First-principles data

Within r2SCAN+D4, SiSe [#36] is found to have an area fraction of the dominant facet family in the Wulff shape of 70 %, a mean surface energy of the equilibrium morphology of 0.27 J/m² and an energy of formation for a particle 5 nanometres in size of -0.252 eV atom⁻¹.